Computed values

We ran r2SCAN+DMFT at 600 K with a fixed double counting on CrPt$_{2}$ intermetallic in Immm (double counting: fixed, bands: r2scan, kelvin: 600) and found that its relative change in ρ at one-tenth of the assumed scattering rate is 29 %, its DMFT power factor in the paramagnetic state at 600 K is 0.1 μW/(cm K²) and its paramagnetic-state electron thermal conductivity at 600 K from dynamical mean-field theory is 23.9 W/(m·K).
When CaO$_{14}$Si$_{4}$Ta$_{2}$ in Pmc2$_{1}$ is calculated with DFT (r2SCAN), the ρ is 4.14 g cm⁻³, the decomposition energy (negative if stable) is 47 meV atom⁻¹ and the atomisation energy per atom is 6.73 eV per atom.